Simulation summary

compound; symmetry; system; method; adsorption energy of undissociated H2S with the run's XC functional [eV]
Ag2HgSiTeSe3; Cm; (010) surface; r2SCAN+rVV10; -0.74